First-principles data

Task: estimate the TASK result for an O vacancy near the interface of SiO2 on the polar faces of GaN (4.1 Å into the amorphous SiO2 from interface 2, the N face, (000-1), of GaN against SiO2, at a site bonded to 2 Si) (remark: one site in one model; a metastable level in HSE06; the same calculation in HSE06 missed its lab check).
Answer: Fermi level position above the GaN VBM where the stable charge state changes between +2 and +1 0.97 eV and Fermi level position above the GaN VBM where the stable charge state changes between +1 and 0 0.51 eV